{"compound": "BiLa3O6", "space_group": "R-3, no. 148", "method": "G0W0 from r2SCAN, with spin-orbit coupling where it matters, at 300 K", "G0W0 hole density-of-states effective mass [m_e]": 5.15}
{"compound": "(0001)-oriented Bi2Mg2Sr surface", "space_group": "P-3m1, no. 164", "method": "r²SCAN", "surface energy σ [J/m^2]": 0.53}
{"compound": "NaS2Sn", "space_group": "R-3m, no. 166", "method": "r2SCAN+rVV10", "theoretical density [g/cm3]": 3.95, "E_hull (compound itself excluded from the hull) [meV per atom]": 88, "cohesive energy [eV per atom]": 3.52, "total DOS at the Fermi energy [per eV per atom]": 0.55}
{"compound": "FeGeSc", "space_group": "P-62m, no. 189", "method": "r²SCAN", "spectral width of the hyperbolic region [eV]": 0.00, "CIELAB chroma": 2, "color coordinate L*": 74, "CIELAB a*": -1, "b*": 2, "flat-surface solar absorptance [%]": 48}
{"compound": "CdCsSe3Sm", "space_group": "Cmcm, no. 63", "method": "r²SCAN", "incompressibility [GPa]": 24}
{"compound": "ordered Mg0.75Zn0.25O", "space_group": "Pm-3m, no. 221", "method": "r²SCAN", "theoretical density [g/cm3]": 4.48, "E_hull (compound itself excluded from the hull) [meV per atom]": 23, "cohesive energy [eV per atom]": 4.86}
{"compound": "CrB-type AlHf", "method": "r2SCAN, for the best-conducting or the mean polarisation", "remark": "above a zero of ε1 at 3.17 eV that is too damped to count", "lowest plasmon excitation energy (polarization-averaged or polarized along the best-conducting direction) [eV]": 17.15}
{"compound": "Ni3S8Ta2", "space_group": "Pbam, no. 55", "method": "r²SCAN", "net spin moment [μB per atom]": 0.00}
{"compound": "GePtSr", "space_group": "P213, no. 198", "method": "r2SCAN+rVV10", "theoretical density [g/cm3]": 8.22, "E_hull (compound itself excluded from the hull) [meV per atom]": -86, "cohesive energy [eV per atom]": 5.02, "total DOS at the Fermi energy [per eV per atom]": 0.18}
{"compound": "LiBa3Os2O9", "space_group": "P63/mmc", "method": "r²SCAN", "ω_p,min over all directions [eV]": 0.47, "largest principal value of the plasma frequency tensor [eV]": 0.77, "plasma frequency along the a axis [eV]": 0.47, "unscreened plasma frequency along b [eV]": 0.47, "ω_p (E ∥ c) [eV]": 0.77, "root-mean-square Fermi speed ⟨v_F²⟩^(1/2) [10⁵ m/s]": 0.84}
{"compound": "CuTaO3F", "space_group": "P-1", "method": "r2SCAN+U", "V/N [Å³/atom]": 11.5}
{"compound": "BGeLaO5 stillwellite", "space_group": "P31, no. 144", "method": "HSE", "lattice contribution to the a-axis thermal conductivity at 300 K (HSE06 + BTE) [W/(m K)]": 2.52, "κ_ph,b (300 K, HSE06 BTE) [W/(m K)]": 2.52, "BTE-predicted c-direction phonon thermal conductivity κ_ph at 300 K in HSE06 [W/(m K)]": 4.86, "HSE06 BTE mean free path Λ_50 at 50% thermal conductivity accumulation at 300 K [nm]": 24.4, "direction-averaged LTC in the isotopically pure limit at 300 K (phonon BTE at the HSE06 level) [W/(m K)]": 3.35, "proportion of heat-carrying phonon scattering due to 4-phonon interactions at 300 K (Peierls-Boltzmann equation, HSE06 hybrid functional) [%]": 8.5}